F9Nb7O12 (R3) was studied in r2SCAN+rVV10, where its mass density equals 3.96 g cm⁻³, its signed distance to the hull of all other phases (positive above) equals -5 meV atom⁻¹, its atomization energy per atom equals 6.34 eV atom⁻¹ and its density of states at the Fermi energy equals 0.26 per eV per atom.
NbRbSe2 (P63/mmc) was studied in r2SCAN+rVV10, where its mass density equals 5.89 g cm⁻³, its signed distance to the hull of all other phases (positive above) equals 59 meV atom⁻¹ and its atomization energy per atom equals 4.41 eV atom⁻¹.
Within DFT-r2SCAN, AlCCa (R-3m) is found to have a mass density of 2.60 g cm⁻³, an atomization energy per atom of 4.66 eV atom⁻¹ and a density of states at the Fermi energy of 0.248 per eV per atom.
Se2S (C2) was studied in DFT-r2SCAN, where its mass density equals 3.67 g cm⁻³, its signed distance to the hull of all other phases (positive above) equals 36 meV atom⁻¹ and its atomization energy per atom equals 2.63 eV atom⁻¹.
CoGe2LiMgNi (P4mm) was studied in DFT-r2SCAN, where its mass density equals 5.41 g cm⁻³, its signed distance to the hull of all other phases (positive above) equals 28 meV atom⁻¹, its atomization energy per atom equals 3.67 eV atom⁻¹ and its density of states at the Fermi energy equals 0.48 per eV per atom.
Be2SiC2 (P-4m2) was studied in DFT-r2SCAN, where its mass density equals 2.87 g cm⁻³, its signed distance to the hull of all other phases (positive above) equals 241 meV atom⁻¹ and its atomization energy per atom equals 5.55 eV atom⁻¹.
Within r2SCAN+U, BaCu6O4 (Pbcn) is found to have a mass density of 5.70 g cm⁻³.
B2SiTaW4 (I4/mcm) was studied in DFT-r2SCAN, where its mass density equals 15.62 g cm⁻³, its atomization energy per atom equals 7.47 eV atom⁻¹ and its density of states at the Fermi energy equals 0.47 per eV per atom.
B2OsSc2 (Cmmm) was studied in DFT-r2SCAN, where its mass density equals 7.86 g cm⁻³, its signed distance to the hull of all other phases (positive above) equals 65 meV atom⁻¹, its atomization energy per atom equals 6.36 eV atom⁻¹ and its density of states at the Fermi energy equals 0.37 per eV per atom.
Ag3Ga3O12W2 (Ia-3d) was studied in r2SCAN+U, where its mass density equals 7.26 g cm⁻³ and its signed distance to the hull of all other phases (positive above) equals 97 meV atom⁻¹.
Within DFT-r2SCAN, Mg2TiN2F2 (R-3m) is found to have a mass density of 3.60 g cm⁻³, a signed distance to the hull of all other phases (positive above) of 67 meV atom⁻¹ and an atomization energy per atom of 5.25 eV atom⁻¹.
MnO4Pt (P2/m) was studied in DFT-r2SCAN, where its mass density equals 8.69 g cm⁻³, its signed distance to the hull of all other phases (positive above) equals 23 meV atom⁻¹ and its atomization energy per atom equals 4.65 eV atom⁻¹.
sanmartinite (O4WZn) was studied in DFT-r2SCAN, where its mass density equals 7.91 g cm⁻³, its signed distance to the hull of all other phases (positive above) equals -54 meV atom⁻¹ and its atomization energy per atom equals 5.61 eV atom⁻¹. In the lab, O4WZn (P2/c) shows a density of 7.87 g/cm³.
Within DFT-r2SCAN, AsCuMg (P4/nmm) is found to have a mass density of 5.50 g cm⁻³, a signed distance to the hull of all other phases (positive above) of 22 meV atom⁻¹ and an atomization energy per atom of 3.25 eV atom⁻¹.
LiMoAsO4F2 (P21212) was studied in r2SCAN+rVV10, where its mass density equals 4.27 g cm⁻³, its signed distance to the hull of all other phases (positive above) equals 106 meV atom⁻¹ and its atomization energy per atom equals 4.77 eV atom⁻¹.
Ba3O4Pd (Pmmm) was studied in r2SCAN+rVV10, where its mass density equals 6.64 g cm⁻³, its signed distance to the hull of all other phases (positive above) equals 0 meV atom⁻¹ and its atomization energy per atom equals 5.22 eV atom⁻¹.
Within DFT-r2SCAN, BCuPt3S5 (P2221) is found to have a mass density of 8.09 g cm⁻³, a signed distance to the hull of all other phases (positive above) of 13 meV atom⁻¹ and an atomization energy per atom of 4.68 eV atom⁻¹.
Within DFT-r2SCAN, ScTe2 (P-3m1) is found to have a mass density of 5.31 g cm⁻³, a signed distance to the hull of all other phases (positive above) of 162 meV atom⁻¹, an atomization energy per atom of 3.89 eV atom⁻¹ and a density of states at the Fermi energy of 0.60 per eV per atom.
Hg2KSb2Sr (P-3m1) was studied in DFT-r2SCAN, where its mass density equals 6.51 g cm⁻³, its signed distance to the hull of all other phases (positive above) equals 61 meV atom⁻¹, its atomization energy per atom equals 2.02 eV atom⁻¹ and its density of states at the Fermi energy equals 0.35 per eV per atom.
Within DFT-r2SCAN, GaSn2Ta5 (I4/mcm) is found to have a mass density of 13.91 g cm⁻³, a signed distance to the hull of all other phases (positive above) of 25 meV atom⁻¹, an atomization energy per atom of 6.23 eV atom⁻¹ and a density of states at the Fermi energy of 0.57 per eV per atom.
Within DFT-r2SCAN, FeN (F-43m) is found to have a mass density of 5.30 g cm⁻³, a signed distance to the hull of all other phases (positive above) of -106 meV atom⁻¹ and an atomization energy per atom of 4.88 eV atom⁻¹.
CaCo2O4 (P21/m) was studied in r2SCAN+rVV10, where its mass density equals 4.99 g cm⁻³, its signed distance to the hull of all other phases (positive above) equals -39 meV atom⁻¹ and its atomization energy per atom equals 5.36 eV atom⁻¹.
Within DFT-r2SCAN, Mg6GaGe2 (P-62m) is found to have a mass density of 3.34 g cm⁻³, a signed distance to the hull of all other phases (positive above) of 81 meV atom⁻¹, an atomization energy per atom of 2.52 eV atom⁻¹ and a density of states at the Fermi energy of 0.21 per eV per atom.
CsCuPSe2Te (P21/c) was studied in DFT-r2SCAN, where its mass density equals 4.58 g cm⁻³, its signed distance to the hull of all other phases (positive above) equals 16 meV atom⁻¹ and its atomization energy per atom equals 3.12 eV atom⁻¹.
Within DFT-r2SCAN, AlF3 (Im-3) is found to have a mass density of 3.16 g cm⁻³, a signed distance to the hull of all other phases (positive above) of -3830 meV atom⁻¹ and an atomization energy per atom of 5.42 eV atom⁻¹. Experiment gives AlF3 (R-3c) a density of 3.07 g/cm³ (288 to 298 K) and a cohesive energy of 5.35 eV per atom (heats of formation).
Within DFT-r2SCAN, AgK2 (I4/mcm) (non-spin-polarized) is found to have a mass density of 2.32 g cm⁻³, an atomization energy per atom of 1.43 eV atom⁻¹ and a density of states at the Fermi energy of 0.392 per eV per atom.
Within r2SCAN+U, NiO6Ta2 (P321) is found to have a mass density of 8.70 g cm⁻³ and a signed distance to the hull of all other phases (positive above) of -34 meV atom⁻¹.
Within DFT-r2SCAN, K2C8Br (R-3m) is found to have a mass density of 2.23 g cm⁻³, a signed distance to the hull of all other phases (positive above) of 7 meV atom⁻¹, an atomization energy per atom of 6.21 eV atom⁻¹ and a density of states at the Fermi energy of 0.26 per eV per atom.
Within r2SCAN+rVV10, BeNa2Se2 (Ibam) is found to have a mass density of 3.41 g cm⁻³, a signed distance to the hull of all other phases (positive above) of -21 meV atom⁻¹ and an atomization energy per atom of 3.46 eV atom⁻¹.
MgCdZr8N12 (P2/m) was studied in DFT-r2SCAN, where its mass density equals 5.94 g cm⁻³ and its atomization energy per atom equals 6.39 eV atom⁻¹.
Within r2SCAN+rVV10, CuS2Sc (P3m1) is found to have a mass density of 4.00 g cm⁻³, a signed distance to the hull of all other phases (positive above) of -30 meV atom⁻¹ and an atomization energy per atom of 5.13 eV atom⁻¹.
Bi3LuO6 (P31c) was studied in DFT-r2SCAN, where its mass density equals 9.89 g cm⁻³, its signed distance to the hull of all other phases (positive above) equals 200 meV atom⁻¹ and its atomization energy per atom equals 4.55 eV atom⁻¹.